K2Mg(CO3)2 [R-3m]; Boltzmann equation in r2SCAN; mean lattice thermal conductivity in r2SCAN at 300 K: 2.29 W/(m K); ratio of the best direction's lattice thermal conductivity to the worst's at 300 K by the Boltzmann equation in r2SCAN: 1.96; lattice thermal conductivity in its worst direction at 300 K by the Boltzmann equation in r2SCAN: 1.40 W/(m K); mean width of the phonons, as a share of their frequency, at 300 K by the Boltzmann equation in r2SCAN: 3.8 %